Simulation summary

SrPbLaTaO6 [Cm], on the lattice of BaSrLaTaO6
functional: PBEsol
remark: without LO-TO splitting
highest Γ-point phonon frequency: 744 cm^-1

MoHfGe [Pnma], +1.5% uniaxial strain along [010]
functional: PBEsol
remark: without LO-TO splitting
highest Γ-point phonon frequency: 310 cm^-1

Ca2SeH2 [P-3m1]
functional: optB88-vdW
formation enthalpy: -1.34 eV/atom

Mo3B4 [Immm]
functional: r²SCAN-L
electronic DOS in a window of about ±0.2 eV centered on the Fermi energy: 0.446 states/eV per atom

Hf2SnSSe5 [Cm]
functional: PBEsol
remark: doubtful: it includes the strain energy of another functional's geometry
formation enthalpy: -0.96 eV/atom

AlVSc2N [P4/mmm]
functional: r²SCAN
ρ: 3.884 g/cc
average nearest-neighbor distance ⟨dNN⟩: 2.270 Å
unit-cell parameter a: 4.444 Å
c: 3.937 Å
average nearest-neighbor distance at the 2-coordinate V site: 1.968 Å

Sc2TaNbO8 [P2]
functional: AM05
calculated smallest valence-to-conduction band gap at the same k-point: 3.637 eV

Sc3SiC [Pm-3m]
functional: HSE06
Poisson's ratio (Voigt–Reuss–Hill average): 0.172
polycrystalline longitudinal elastic wave velocity vl: 8.556 km s⁻¹
S-wave velocity of the polycrystalline material: 5.386 km s⁻¹
Debye characteristic temperature from elastic data: 684.5 K